Simulation summary

BiPdMg2 (P4/mmm), Pd(Bi)⁰, 32 atoms per supercell, pure elements as reference by PET-MAD-S 1.6 (machine-learned potential) => defect formation energy -1.15 eV